Simulation summary

Crystal	Space group	Case	Method	Result
alpha-Si3N4	-	(11-20) plane strained biaxially by -1.5%	GFN1-xTB (tight binding)	energy relative to the unstrained cell 5.574 meV/atom; mean in-plane stress, positive in tension -5.271 GPa
monoclinic MgGeSn2N4	C2	[001]–[010] shear strain: +3%	r2SCAN+rVV10	energy relative to the unstrained cell 1.641 meV/atom; shear stress 1.191 GPa
monoclinic PtPdNi2Ge4	Pm	(001) plane strained biaxially by -1%	PBEsol	energy relative to the unstrained cell 2.170 meV/atom; mean in-plane stress, positive in tension -2.321 GPa
tetragonal Ba2SrPbHf4O12	I4/mmm	uniaxially strained by -2.4% along [100], zero transverse strain	r²SCAN	energy relative to the unstrained cell 8.748 meV/atom; uniaxial stress, positive in tension -8.164 GPa
β-InSe	P6_3/mmc	+1.6% biaxial (0001) strain at constant perpendicular cell length	MACE-MPA-0+D3(BJ) (machine-learned potential)	energy relative to the unstrained cell 4.298 meV/atom; mean in-plane stress, positive in tension 1.357 GPa
InSbSeTe2	-	2D sheet, in-plane strain: +1%, biaxial	PET-OMat-S (machine-learned potential)	energy relative to the unstrained cell 1.470 meV/atom; mean in-plane stress, positive in tension 0.750 N/m
monoclinic InGaAlN3	Cm	uniaxial strain ε = +2% along [100]	SevenNet-0 (machine-learned potential)	energy relative to the unstrained cell 3.244 meV/atom; uniaxial stress, positive in tension 4.097 GPa
wurtzite AlN	P6_3mc	(0001) plane strained biaxially by +0.5%	MEAM (force field)	energy relative to the unstrained cell 0.579 meV/atom; mean in-plane stress, positive in tension 1.748 GPa
trigonal GaAl2N3	P3m1	(10-10) plane strained biaxially by -0.75%	PBE	energy relative to the unstrained cell 1.514 meV/atom; mean in-plane stress, positive in tension -2.968 GPa
tetragonal La2WO6	I-42m	(001) plane strained biaxially by -1%	PBE	energy relative to the unstrained cell 1.247 meV/atom; mean in-plane stress, positive in tension -1.204 GPa
monoclinic In3GaN4	C2/m	(001) plane strained biaxially by +0.8%	PET-MAD-S 1.6 (machine-learned potential)	energy relative to the unstrained cell 1.641 meV/atom; mean in-plane stress, positive in tension 2.717 GPa
trigonal GaBN2	P3m1	(0001) plane strained biaxially by +1.6%	PBEsol	energy relative to the unstrained cell 6.815 meV/atom; mean in-plane stress, positive in tension 7.989 GPa